Mg₈ZnGa₂ (C2/m) was studied in r2SCAN, where its average Bader volume of Mg equals 9.0 Å^3, its average Bader volume of Zn equals 50.1 Å^3 and its average Bader volume of Ga equals 50.0 Å^3. Within r2SCAN, LaIrCuGe₂ (I-4m2) is found to have an average Bader volume of La of 21.2 Å^3, an average Bader volume of Ir of 22.3 Å^3, an average Bader volume of Cu of 13.6 Å^3 and an average Bader volume of Ge of 17.9 Å^3. Within r2SCAN, ScHfPd4 (C2/m) is found to have an average Bader volume of Sc of 10.2 Å^3, an average Bader volume of Hf of 12.9 Å^3 and an average Bader volume of Pd of 19.4 Å^3. Within r2SCAN, PaTi2O6 (P-31m) is found to have an average Bader volume of Pa of 15.8 Å^3, an average Bader volume of Ti of 7.2 Å^3 and an average Bader volume of O of 13.0 Å^3. CuAu3F9 (C2221) was studied in r2SCAN, where its average Bader volume of Cu equals 9.2 Å^3, its average Bader volume of Au equals 19.2 Å^3 and its average Bader volume of F equals 13.6 Å^3. Within r2SCAN, LaRhBi (Pnma) is found to have an average Bader volume of La of 22.6 Å^3, an average Bader volume of Rh of 23.9 Å^3 and an average Bader volume of Bi of 27.6 Å^3. Within r2SCAN, DyRu₂P₂ (I4/mmm) is found to have an average Bader volume of Dy of 15.2 Å^3, an average Bader volume of Ru of 15.9 Å^3 and an average Bader volume of P of 15.2 Å^3. Within r2SCAN, Ba3AcIr2O9 (P63/mmc) is found to have an average Bader volume of Ba of 24.0 Å^3, an average Bader volume of Ac of 20.9 Å^3, an average Bader volume of Ir of 11.2 Å^3 and an average Bader volume of O of 13.8 Å^3.